Computed values

crystal	system	functional	remark	Rh-C bond length in the transition state (breaking bond) [Å]	ν‡ (magnitude of the imaginary frequency, fixed slab) [cm-1]	Bader charge on the adsorbate in the transition state (net) [e]	ΔE_ZPE‡ for the forward reaction [eV]
reaction Rh(C2H4)2(acac)* → Rh(C2H4)(acac)* + C2H4* on Rh(211) precovered with 7.3 CO per nm²	1.78 nm² cell, acac: acetylacetonate	rev-vdW-DF2	the barrier may be far too high, as the path may not begin at the reactant's lowest pose; a lower path may have been missed; DFT didn't follow the whole path	3.02	55	0.22	-0.07